ordered K0.6Na0.4I in Immm, substitutional S impurity at the I site (next to 4 K and 2 Na), 1 of 15 replaced by HSE06 → substitution energy 2.59 eV
TiAl3-type TaPd3, substitutional Fe impurity at the Pd site (site 1 of 2), 1 of 27 replaced by r²SCAN (remark: doubtful: it includes the strain energy of another functional's geometry) → substitution energy 1.06 eV
TaRh6Pt5 in Cmmm, substitutional Ag impurity at the Pt site (site 2 of 3), 1 of 15 replaced by BEEF-vdW (remark: doubtful: it includes the strain energy of another functional's geometry) → substitution energy 1.31 eV
SrScPd2Al in I-4m2, substitutional Pb impurity at the Al site, 1 of 5 replaced by HSE06 → substitution energy 0.39 eV
Pd3NiSe8 in C2/m, Cl substituting for Se (site 2 of 3), 1 in 24 by rVV10 → substitution energy -0.49 eV
HfP2S6 in Fdd2, substitutional Si impurity at the P site, 1 of 8 replaced by r²SCAN-L (remark: doubtful: it includes the strain energy of another functional's geometry) → substitution energy 0.18 eV
CaLa3Ti4O12 in Pm, substitutional F impurity at the O site (site 7 of 8), 1 of 24 replaced by SevenNet-0 (machine-learned potential) → substitution energy 0.79 eV
AlB2-type magnesium diboride in P6/mmm, substitutional Bi impurity at the Mg site, 1 of 8 replaced by HSE06 → substitution energy 3.56 eV
MgHfZn11 in P-1, substitutional Ag impurity at the Zn site (site 5 of 7), 1 of 22 replaced by r²SCAN+SOC (remark: doubtful: it includes the strain energy of another functional's geometry) → substitution energy 0.14 eV
Cu3AsS4 in P-43m, substitutional Be impurity at the Cu site, 1 of 12 replaced by mBEEF → substitution energy -1.22 eV
Co2Zr3Si4 in C2/m, substitutional Sc impurity at the Zr site (13-fold site), 1 of 9 replaced by HSE06 → substitution energy 0.06 eV
Bi3Sb3S2Te7 in P1, Se substituting for Te (site 1 of 7), 1 in 14 by r²SCAN+D3(BJ) (remark: doubtful: it includes the strain energy of another functional's geometry) → substitution energy -0.31 eV
SrAgBiSe3 in P21/m, substitutional Hf impurity at the Bi site, 1 of 4 replaced by AM05 (remark: doubtful: it includes the strain energy of another functional's geometry) → substitution energy -1.69 eV
Hf2Si in I4/mcm, Sc substituting for Hf, 1 in 16 by PBEsol → substitution energy 0.41 eV
MgZnSn2As4 in I-4, substitutional Ga impurity at the Mg site, 1 of 5 replaced by r²SCAN+SOC (remark: doubtful: it includes the strain energy of another functional's geometry) → substitution energy 1.19 eV
InGa2AsSb2 in P3m1, substitutional Zn impurity at the Ga site (site 2 of 4), 1 of 12 replaced by PET-OMAD-S (machine-learned potential) → substitution energy 0.40 eV